Computed values

| formula | case | theory | remark | result |
|---|---|---|---|---|
| slab model of the orthorhombic Pca21 Hf$_{0.5}$Zr$_{0.5}$O$_{2}$ (100) surface (free-standing, 3 cation layers) | adsorbate-free, polar axis c, Hf and Zr ordered in alternate layers, +/− faces defined by the as-cleaved polarization | r2SCAN+rVV10 | not checked against measurements; the film left that phase as it relaxed, and what it became depends on the search | slab energy in excess of the bulk crystal divided by the total area of both surfaces 1.754 J m-2; excess energy over the monoclinic bulk crystal (space group P21/c) 969.2 meV per cation; vacuum-level shift on going from the negatively to the positively polarised face 0.00 eV |
| vacuum-separated HfO$_{2}$ (100) slab containing 8 cation planes and constructed from the tetragonal structure (space group P42/nmc) | indexed with a = 3.6 Å, b = 3.6 Å, c = 5.2 Å, (2×1) surface cell, unpassivated | one-shot HSE06 on r2SCAN+rVV10 orbitals and geometries | not checked against measurements; the film left that phase as it relaxed, and what it became depends on the search | slab energy in excess of the bulk crystal divided by the total area of both surfaces 1.175 J m-2; excess energy over the monoclinic bulk crystal (space group P21/c) 492.6 meV per cation |
| slab model of the orthorhombic Pca21 ZrO$_{2}$ (001) surface (free-standing, 6 cation layers) | polar c axis, -3% in-plane biaxial strain, unpassivated, face labels refer to the polarization before relaxation | HSE06 on r2SCAN+rVV10 geometries | not checked against measurements; the film left that phase as it relaxed, and what it became depends on the search | slab excess energy over the equally strained bulk, divided by the combined area of both faces 1.200 J m-2; energy relative to the unstrained bulk monoclinic (P21/c) phase 461.2 meV per cation; vacuum-level shift on going from the negatively to the positively polarised face 0.00 eV |